Simulation summary

the reaction MoO(C2H5)Cl2* → MoO(C2H4)Cl2* + H* on Mo(110) | rev-vdW-DF2 (remark: this method puts whole depositions too far uphill) | reaction energy relative to isolated adsorbed species, without coadsorbate interactions -0.72 eV
OH-terminated α-cristobalite SiO2(101), 4.9 single SiOH/nm², reaction O-SiMe3* + OH → O-SiMe2(CH2)* + H2O (hydrogen abstraction by a radical; following O-H* + SiMe3(NMe2) → O-SiMe3* + HNMe2; the grafted Si is bonded to one O of the surface), 1.63 nm² cell | ωB97M-V//r²SCAN+rVV10 (remark: not checked against measurements) | reaction energy from separated reactants to separated products -0.73 eV | energy of the adsorbed products relative to the separated reactants, before desorption -0.84 eV | desorption energy of the gaseous product 0.11 eV
the reaction cyclo[C(CH2CH3)(O)CHCHCHCH]* → CH3CH2C(O)CHCHCHCH* on Ru(0001) | optB88-vdW//rev-vdW-DF2 (remark: not checked against measurements) | reaction energy relative to isolated adsorbed species, without coadsorbate interactions -0.51 eV
surface decomposition of SiH2Br* to SiH2* + Br* on the Si termination of TiSi2(111) in the C54 phase | r²SCAN+rVV10//rev-vdW-DF2 (remark: not checked against measurements) | reaction energy relative to isolated adsorbed species, without coadsorbate interactions -0.14 eV
(100) silicon with a 2×1 dimer reconstruction and every dimer atom singly Cl-terminated, etch step (*Si)2SnCl2 → the surface without it + SnCl2(g) (SnCl2 leaving; once the site has reacted with 1 Cl2; Sn in place of the reacting Si atom), 1.18 nm² cell | r²SCAN+rVV10 (remark: this method missed its lab check on desorption; includes the strain of a crowded layer) | reaction energy to separated products 0.96 eV
bare tungsten(110), reaction SiH2I2 → SiH2I* + I* at a full inhibitor layer of butanethiol (bound by BuSH → C4H9* + S* + ½ H2; 2.7 per nm²), 1.48 nm² cell | rev-vdW-DF2//r²SCAN+rVV10 (remark: not checked against measurements; other bonds change too; the inhibitors move aside, over an unknown barrier) | reaction energy to the adsorbed products, relative to the separated reactants -2.94 eV
*Rh(C2H5)Cl2 → *Rh(C2H4)Cl2 + *H over Rh(111) | rev-vdW-DF2 (remark: this method puts whole depositions too far uphill) | reaction energy relative to isolated adsorbed species, without coadsorbate interactions -0.38 eV